N-type carriers in Zn₇P₁₀ (Fdd2, orthorhombic) was studied in r²SCAN with spin–orbit coupling, where its highest power factor over relaxation time (600 K) equals 20 ×10¹⁰ W/(m K² s) and its highest power factor over relaxation time (900 K) equals 31 ×10¹⁰ W/(m K² s).
Within HSE06 with spin–orbit coupling, electrons in Sr2CuZn2P3 (P63/mmc) is found to have a highest power factor over relaxation time (with a coefficient of at least 100 microvolt per K, 300 K) of 15 ×10¹⁰ W/(m K² s).
Hole-type charge carriers in Li₂Sn(OH)₆ (P2₁/c, monoclinic) was studied in HSE06 with spin–orbit coupling (remark: The holes are so heavy that they may hop rather than move in bands, which the calculation assumes), where its highest power factor over relaxation time (900 K) equals 12 ×10¹⁰ W/(m K² s).
Hole-type charge carriers in WSe₂ (P6̄m2, hexagonal) was studied in r²SCAN with spin–orbit coupling (remark: The undoped crystal's own electrons and holes change the coefficient by 10 μV/K or more up to 10¹⁸ per cm³ at 900 K, and the second set's often at heavier doping and lower temperature too. Those values hang on the gap, and on giving electrons and holes the same relaxation time. r2SCAN usually makes a gap too narrow. HSE06 gives these bands a gap of 1.46 eV), where its highest power factor over relaxation time (300 K) equals 8.5 ×10¹⁰ W/(m K² s), its highest power factor over relaxation time (600 K) equals 21 ×10¹⁰ W/(m K² s) and its highest power factor over relaxation time (900 K) equals 34 ×10¹⁰ W/(m K² s).